{"compound": "NiZnGa", "space_group": "#131", "method": "LDA", "remark": "doubtful: it includes the strain energy of another functional's geometry", "energy of formation [eV/atom]": -0.29}
{"compound": "B4AsP3", "space_group": "#215", "method": "PBEsol", "energy of formation [eV/atom]": -0.33}
{"compound": "Hf2Pt2S3Se5", "space_group": "#8", "system": "atomically thin sheet, 1-layer-thick film", "method": "PET-OMat-S+D3(BJ) (machine-learned potential)", "energy of formation [eV/atom]": -0.75}
{"compound": "SrCaTi2O6", "space_group": "I-42m", "method": "HSE06", "energy of formation [eV/atom]": -3.31}
{"compound": "Al5NAs3Sb", "space_group": "#8", "method": "PBEsol", "energy of formation [eV/atom]": -0.39}
{"compound": "TiMoReS6", "space_group": "#8", "system": "atomically thin sheet, 1-layer-thick film", "method": "LDA", "remark": "doubtful: it includes the strain energy of another functional's geometry", "energy of formation [eV/atom]": -1.03}
{"compound": "CsRbLiSb", "space_group": "#11", "method": "PET-MAD-S 1.6+D3(BJ) (machine-learned potential)", "energy of formation [eV/atom]": -0.60}
{"compound": "ScZr2Zn6", "space_group": "#191", "method": "r2SCAN+rVV10", "energy of formation [eV/atom]": -0.37}
{"compound": "potassium iodate (KIO3)", "space_group": "#31", "method": "SevenNet-0 (machine-learned potential)", "energy of formation [eV/atom]": -1.03, "experiment": "KIO3 (monoclinic): formation enthalpy -121.5 kcal/mol (298 K)"}
{"compound": "Hf2ZrSnS8", "space_group": "#6", "system": "atomically thin sheet, 1-layer-thick film", "method": "r2SCAN+D3(BJ)", "energy of formation [eV/atom]": -1.46}
{"compound": "MgAg2In", "space_group": "#225", "method": "OFR2", "remark": "doubtful: it includes the strain energy of another functional's geometry", "energy of formation [eV/atom]": -0.15}
{"compound": "V4Se3S5", "space_group": "#8", "method": "rVV10", "energy of formation [eV/atom]": -0.85}
{"compound": "Sr2BeP2", "space_group": "#36", "method": "PBEsol", "energy of formation [eV/atom]": -0.92}
{"compound": "Cu2HfP2", "space_group": "#164", "method": "MS-PBEl", "remark": "doubtful: it includes the strain energy of another functional's geometry", "energy of formation [eV/atom]": -0.59}
{"compound": "Sn3Si5", "space_group": "#156", "method": "PET-MAD-S 1.6 (machine-learned potential)", "energy of formation [eV/atom]": 0.19}
{"compound": "La2Zn3AlGe4", "space_group": "#115", "method": "PBEsol", "energy of formation [eV/atom]": -0.46}